Simulation summary

Task: estimate the DFT-r2SCAN result for N on O's site in amorphous Ga-Zn oxide (Ga:Zn = 5:1) (at an O site originally bonded to Ga at 1.83 Å, Ga at 1.86 Å, Ga at 1.93 Å, Fermi level at the conduction band minimum, against ½N2 and ½O2) (remark: a learned potential made the glass; not checked against measurements, and a related check on crystals missed; one site in one model; includes a lasting rearrangement of the glass).
Answer: formation energy (charge -1) 3.25 eV

Task: estimate the r2SCAN ΔSCF on r2SCAN+rVV10 geometries result for a C atom (bonded to 3 H and Al; one of 2 alike) of intact adsorbed AlHMe2 on clean (110)-oriented RuAl surface (surface concentration Γ = 1.00 nm⁻²) (remark: not checked against measurements; partly dissociated, with a bond stretched by over 18%; at best metastable, as a reacted form is lower).
Answer: core-level C 1s binding-energy shift (relative to C bonded to 3 H and Al in gaseous AlHMe2, after adding the adsorbate-free surface's work function) -2.35 eV, initial-state part of the C 1s shift (relative to C bonded to 3 H and Al in gaseous AlHMe2, after adding the adsorbate-free surface's work function) -0.04 eV and final-state (screening) part of the C 1s shift (relative to C bonded to 3 H and Al in gaseous AlHMe2, after adding the adsorbate-free surface's work function) -2.31 eV

Task: estimate the HSE06 ΔSCF on r2SCAN+rVV10 geometries result for a C atom (in C3H8ClOSi; bonded to 2 H, C and Si) of the adsorbed product of the step O-Si(nPr)Cl2* + H2O → O-Si(nPr)Cl(OH)* + HCl (earlier: Si(nPr)Cl3 binds at O-H and loses Cl as HCl) on amorphous SiO2 with 4.1 OH per nm² (coverage 0.69 per nm²) (remark: its lab check passed, but had no case like this; one small patch, and a learned potential made the glass; the surface is metastable, as it has a lower form; the product may have lower forms).
Answer: core-level C 1s binding energy (from the vacuum level of the adsorbate-free surface, calibrated to one measured line) 290.05 eV

Task: estimate the rev-vdW-DF2 result for the reaction CH2OH* → CHOH* + H* on Si-terminated TaSi2(10-12) (remark: this method missed its lab check).
Answer: activation barrier from the adsorbed reactant 1.14 eV

Task: estimate the DFT-HSE06 result for Mg on Si's site in 4H-SiC [P63mc] (4H polytype, charge 0, spin 1, on the quasi-cubic site of Si, about Cs symmetry, nucleus: C with 3 Si at 1.85 to 1.86 Å and 1 Mg at 2.15 Å, with the most spin).
Answer: principal ¹³C hyperfine value (smallest in size) -1.93 MHz, principal ¹³C hyperfine value (middle in size) -2.90 MHz, principal ¹³C hyperfine value (largest in size) 68.5 MHz and core-polarization part of the isotropic ¹³C hyperfine coupling -27.6 MHz

Q: What does HSE06-D3(BJ)//r2SCAN+rVV10 give for the etch step (*Si)3SiF + F(g) → (*Si)2SiF2 + *Si• (F• breaking the Si-Si back bond) on Si(111) with one H on each top Si atom (surface unit cell of 1.15 nm²) (remark: this method missed its lab check on barriers; a barrierless path may exist; its electronic state is in doubt; semilocal DFT tends to lower or remove radicals' barriers; the etchant has already bound at the start; the saddle covers only part of the step; the saddle may be that of another motion)?
A: The reverse barrier (from an intermediate) is 0.95 eV.

Task: estimate the HSE06 ΔSCF on r2SCAN+rVV10 geometries result for a C atom (in C3H7Cl2Si; bonded to 3 H and C) of the adsorbed product of the step O-H* + Si(nPr)Cl3 → O-Si(nPr)Cl2* + HCl on hydroxylated (0001) surface of α-Al₂O₃ with a bridging OH density of 15.3 nm⁻² (surface concentration Γ = 0.73 nm⁻²) (remark: its lab check passed, but had no case like this; the product may have lower forms).
Answer: core-level C 1s binding energy (from the vacuum level of the adsorbate-free surface, calibrated to one measured line) 289.05 eV

Q: What does r2SCAN with semicore states give for an O atom (bonded to 1 In and 2 Ga at 1.81 to 2.09 Å) in non-crystalline In–Ga–Zn oxide with [In]:[Ga]:[Zn] = 1:3:2 (quenched, defect-free, sample ID 4) (remark: such values missed their lab check; a learned potential made the glass)?
A: The quadrupole coupling C_Q of ¹⁷O is 5.92 MHz.

Q: What does r2SCAN ΔSCF on r2SCAN+rVV10 geometries give for a surface Zn atom (bonded to 3 O; 1.0 Å below the adsorbate-free surface's top heavy atom) beside the adsorbed product of the step Hf(NEtMe)4 → Hf(NEtMe)3* + NEtMe* on unfunctionalized (101̄0) face of ZnO in the wurtzite structure (surface concentration Γ = 0.75 nm⁻²) (remark: its lab check passed, but had no case like this; the product may have lower forms)?
A: The core-level Zn 2p3/2 binding-energy shift (relative to the substrate's own line) is 0.70 eV, the initial-state part of the Zn 2p3/2 shift (relative to the substrate's own line) is 0.80 eV and the final-state (screening) part of the Zn 2p3/2 shift (relative to the substrate's own line) is -0.10 eV.

Q: What does HSE06-D3//r2SCAN+rVV10 give for AlMe2Cl adsorbed on AlN(0001), with three F for every four top Al atoms (1.00 intact molecules per nm²) (remark: not checked against measurements; the slab has an unscreened polarization field; counts from the monomer, though the vapour can be largely dimers; at best metastable, as a reacted form is lower in r2SCAN+rVV10; a bond of the surface opens)?
A: The adsorption energy (negative if bound) is -3.51 eV.

Q: What does DFT-r2SCAN give for an O atom (of a hydroxyl; neighbours Zn at 2.01 Å (which has 4 O), Zn at 2.08 Å (5 O), In at 2.25 Å (5 O); H at 0.991 Å; 0.99 Å from the defect) at interstitial H (charge +1; as a hydroxyl; nearest metals Zn at 2.4 Å, In at 2.8 Å, Zn at 2.8 Å, Zn at 2.8 Å and In at 2.9 Å) in In-Zn-O in the amorphous phase (In:Zn at. ratio 1:5) (remark: such values missed their lab check; a learned potential made the glass; includes a lasting rearrangement of the glass)?
A: The quadrupole coupling C_Q of ¹⁷O is -4.64 MHz and the field-gradient asymmetry η is 0.26.

Q: What does r2SCAN+rVV10 give for a pseudomorphic Pt film on V(100) (2-monolayer film) (remark: the slab's magnetism may be an artefact)?
A: The work function is 5.67 eV, the shortest distance from the first layer to substrate V is 2.52 Å, the Bader charge per atom of the first layer is -0.73 e, the magnitude of the top layer's Hirshfeld spin moment per atom is 0.00 μB and the top layer's d-band centre relative to the Fermi level is -1.73 eV.

Q: What does DD-r2SCAN give for a vacant In site (VIn) in bixbyite In₂O₃ (In site with 6 O ligands, mean bond length 2.19 Å, net spin moment 2 μB when the charge is +1 and 1 μB when it is 0) (remark: the same atoms are lower as another defect)?
A: The mass-weighted displacement ΔQ between the charge states (+1/0) is 3.02 amu^½ Å and the largest displacement of an atom between the charge states (+1/0) is 0.17 Å.

Task: estimate the DFT-r2SCAN result for HfO₂ in space group Pca2₁ (No. 29) ((011) layer, +3% biaxial strain, lowest polarization-inversion path found with no constraint on the path, 32 formula units) (remark: not checked against measurements).
Answer: switching barrier 26.0 meV per formula unit

Q: What does r2SCAN on r2SCAN+rVV10 geometries give for the adsorbed product of the step N-H* + N-Si(SiCl3)Cl2* → (N)2Si(SiCl3)Cl* + HCl (earlier: Si2Cl6 binds at N-H and loses Cl as HCl; SiCl3 = trichlorosilyl) on β-Si₃N₄ (0001) facet functionalized with NH₂ at 6.0/nm² and NH at 6.0/nm² (surface concentration Γ = 0.67 nm⁻²) (remark: the product may have lower forms)?
A: The shift of the vacuum level by the adsorbate (relative to the adsorbate-free surface) is 1.57 eV.

Task: estimate the dielectric-dependent range-separated hybrid r2SCAN result for Y on S's site in free-standing monolayer 2H-MoS2 (remark: such values missed their lab check).
Answer: transition level above valence band (+1/0) 0.97 eV, transition level below conduction band (+1/0) 1.78 eV, transition level relative to the vacuum level (+1/0) -5.69 eV, transition level above valence band (0/-1) 2.03 eV, transition level below conduction band (0/-1) 0.72 eV and transition level relative to the vacuum level (0/-1) -4.63 eV